DFT-r2SCAN run on Y12Pb2As7Sb7 (R-3, no. 148), pair in the far arrangement finished: electronic density of states near the Fermi level (within about 0.4 eV) = 0.300 states/eV per atom, pair binding energy (negative = bound) = 0.059 eV
DFT-r2SCAN run on gamma′-Ni3Al (Pm-3m), Nb substituting for Al, 1 in 8 finished: electronic density of states near the Fermi level (within about 0.4 eV) = 0.590 states/eV per atom, spin polarisation near the Fermi level = -45.00 %, largest single-site spin moment (m_max) = 0.313 μB
BEEF-vdW run on L12 TaRh3, Mn-for-Ta substitution, 1-in-8 replacement finished: electronic density of states near the Fermi level (within about 0.4 eV) = 0.843 states/eV per atom, M_tot per cell = 0.006 μB, largest single-site spin moment (m_max) = 0.019 μB
DFT-PBEsol run on HfAuCu4 (F-43m, no. 216), neutral Cu vacancy, 24 atoms per supercell finished: electronic density of states near the Fermi level (within about 0.4 eV) = 0.419 states/eV per atom
DFT-HSE06 run on LaCu2GeSi (I4mm, no. 107), Sb-for-Si substitution, 1-in-5 replacement finished: electronic density of states near the Fermi level (within about 0.4 eV) = 0.194 states/eV per atom
MS1 run on V2Pt9Ga (P4/mmm), Ni substituting for Pt (site 1 of 4), 11.1% Ni finished: electronic density of states near the Fermi level (within about 0.4 eV) = 0.632 states/eV per atom, spin polarisation near the Fermi level = 24.78 %, M_tot per cell = 3.464 μB, largest single-site spin moment (m_max) = 1.330 μB
r2SCAN+SOC run on LaZnGa3 (I4mm, no. 107), neutral La on the Zn site, 25 atoms per supercell finished: electronic density of states near the Fermi level (within about 0.4 eV) = 0.317 states/eV per atom
vdW-DF-cx run on Ba6Mg6In4GaGe (P-62m, no. 189) finished: electronic density of states near the Fermi level (within about 0.4 eV) = 0.735 states/eV per atom
DFT-HSE06 run on Zr5Ge3 (P63/mcm, no. 193) finished: electronic density of states near the Fermi level (within about 0.4 eV) = 0.385 states/eV per atom
AM05+U run on Mg2Sc6O (Fm-3m, no. 225), Ni-for-Mg substitution, 1-in-8 replacement finished: electronic density of states near the Fermi level (within about 0.4 eV) = 1.198 states/eV per atom
r2SCAN+SOC run on Zr3TiPt4Pd8 (I4/mmm) (remark: doubtful: the average over energy may be far from the value at the Fermi level itself, and can even change the other way) finished: electronic density of states near the Fermi level (within about 0.4 eV) = 0.476 states/eV per atom
vdW-DF-cx run on BaMg6Ag2 (P4/mmm, no. 123), In-for-Mg substitution (site 2 of 3), 8.33% In-doped finished: electronic density of states near the Fermi level (within about 0.4 eV) = 0.494 states/eV per atom
DFT-r2SCAN run on Ti2IrAl3 (P63/mmc), neutral Ti vacancy, 36-atom cell finished: electronic density of states near the Fermi level (within about 0.4 eV) = 0.644 states/eV per atom, spin polarisation near the Fermi level = 14.75 %, M_tot per cell = 11.08 μB, largest single-site spin moment (m_max) = 0.965 μB
rMS-RPBEl run on TaCuAl6 (P4/mmm) finished: electronic density of states near the Fermi level (within about 0.4 eV) = 0.505 states/eV per atom
DFT-PBEsol run on Nb4ZnC2P (P-6m2, no. 187) finished: electronic density of states near the Fermi level (within about 0.4 eV) = 0.328 states/eV per atom
r2SCAN+SOC run on CaYAgCu (F-43m, no. 216), neutral Ca on the Y site, 32 atoms per supercell finished: electronic density of states near the Fermi level (within about 0.4 eV) = 0.665 states/eV per atom
DFT-r2SCAN run on TiNb2C (Pmn21, no. 31) finished: electronic density of states near the Fermi level (within about 0.4 eV) = 0.585 states/eV per atom, enthalpy of mixing ΔH_mix from the Pmmn end members Nb3C and Ti3C = -2.137 meV/atom
DFT (LDA) run on La3Zn8GaIn3 (P1), close pair finished: electronic density of states near the Fermi level (within about 0.4 eV) = 0.412 states/eV per atom
HISS run on Pt3NiSe8 (R-3m, no. 166), P-for-Se substitution (next to 3 Pt), 1-in-32 replacement finished: electronic density of states near the Fermi level (within about 0.4 eV) = 0.102 states/eV per atom
DFT-PBEsol run on NiCuAl3 (R3m, no. 160), neutral Cu on the Ni site, 35 atoms per supercell finished: electronic density of states near the Fermi level (within about 0.4 eV) = 0.355 states/eV per atom
DFT-PBEsol run on NbNi14Zn (P4/mmm, no. 123), Ru-for-Ni substitution (site 4 of 5), 1-in-28 replacement finished: electronic density of states near the Fermi level (within about 0.4 eV) = 1.380 states/eV per atom, spin polarisation near the Fermi level = -37.79 %, M_tot per cell = 10.72 μB, largest single-site spin moment (m_max) = 0.705 μB
DFT-PBEsol run on Sr4BiP2 (I-42d, no. 122), Ba-for-Sr substitution, 1-in-16 replacement finished: electronic density of states near the Fermi level (within about 0.4 eV) = 0.734 states/eV per atom
r2SCAN+rVV10 run on MnCoP6 (C2/m, no. 12) finished: electronic density of states near the Fermi level (within about 0.4 eV) = 0.273 states/eV per atom, spin polarisation near the Fermi level = -90.38 %, largest single-site spin moment (m_max) = 2.152 μB
DFT-r2SCAN run on Nb3S4 (P63/m, no. 176), Al-for-Nb substitution, 1-in-12 replacement finished: electronic density of states near the Fermi level (within about 0.4 eV) = 0.295 states/eV per atom
DFT-r2SCAN run on LaAlGe (P63/mmc, no. 194) finished: electronic density of states near the Fermi level (within about 0.4 eV) = 0.404 states/eV per atom
DFT-HSE06 run on PtZn3 (C2/m, no. 12), neutral Zn vacancy (site 1 of 3), 32 atoms per supercell finished: electronic density of states near the Fermi level (within about 0.4 eV) = 0.255 states/eV per atom
HSE12 run on CaRhAsF (P4/nmm, no. 129), neutral Ca vacancy, 32 atoms per supercell finished: electronic density of states near the Fermi level (within about 0.4 eV) = 0.227 states/eV per atom
BEEF-vdW run on W2Mo8Cr (C2/m, no. 12) finished: electronic density of states near the Fermi level (within about 0.4 eV) = 0.678 states/eV per atom
DFT-PBEsol run on Mn2Rh6B (Fm-3m, no. 225), neutral H at an interstitial site, 36 atoms per supercell finished: electronic density of states near the Fermi level (within about 0.4 eV) = 0.985 states/eV per atom, spin polarisation near the Fermi level = 45.64 %, M_tot per cell = 27.55 μB
DFT-PBEsol run on Fe3Al2Si (P63/mmc, no. 194), neutral Al vacancy, 36 atoms per supercell finished: electronic density of states near the Fermi level (within about 0.4 eV) = 0.710 states/eV per atom, spin polarisation near the Fermi level = -28.13 %, M_tot per cell = 26.32 μB, largest single-site spin moment (m_max) = 1.586 μB
optB88-vdW run on B33 HfPt, neutral Pt vacancy, 24 atoms per supercell finished: electronic density of states near the Fermi level (within about 0.4 eV) = 0.591 states/eV per atom
DFT-PBEsol run on CoPdSi (P4/nmm) finished: electronic density of states near the Fermi level (within about 0.4 eV) = 0.863 states/eV per atom